{"formula": "CdTiO3", "sg": "Pnma", "case": "-1.6% uniaxial strain along [001]", "xc": "EV93", "strong-absorption onset (α = 10 μm⁻¹) [eV]": 2.759, "optical reflectance for 589 nm light [%]": 23.84, "real refractive index (589 nm)": 2.908, "k (589 nm)": 0.000, "real refractive index (193 nm)": 1.889, "k (193 nm)": 1.362}
{"formula": "Rb4ZrTiAs4", "sg": "I222", "xc": "DFT-PBEsol", "volume [Å³/atom]": 34}